DFT (r2SCAN) run on NbCo4Ni in F-43m, No. 216, v_Ni^{0} defect, 24-atom cell finished: density of electronic states g(E) within roughly 0.4 eV on either side of the Fermi level = 0.960 states/eV per atom, spin polarisation in the vicinity of the Fermi level = -55.37 %, total spin moment per cell = 23.36 Bohr magnetons, maximum spin magnetic moment on a single atom = 1.734 Bohr magnetons